Simulation summary

Task: estimate the r2SCAN+rVV10 result for a bilayer of α-In2Se3-type In2S3 (fourfold side down) on α-In2Se3-type In2S3 (fourfold side up) sliding from AcBbA BcCaB to AcBbA CaAbC stacking (at +2% biaxial strain, sites lettered from the bottom, anions in capitals) (remark: not checked against measurements).
Answer: magnitude of the vacuum-level difference across a freestanding α-In2Se3-type In2S3 layer on this lattice 1.599 V, 2D elastic stiffness c11 (single layer) 76.2 N/m and 2D elastic stiffness c12 (single layer) 30.0 N/m